DFT results

TiSi₂ (space group Fddd), site-exchange disorder, LRO parameter 0.51, ordered = 1, random = 0 by r²SCAN on PBEsol geometries (remark: the lattice partly rebuilt itself on relaxing; a cell changed shape, which a film might not allow; not fully relaxed) → Fermi-level DOS per atom 0.47 states/(eV atom), total energy per atom referenced to the perfect lattice 0.310 eV/atom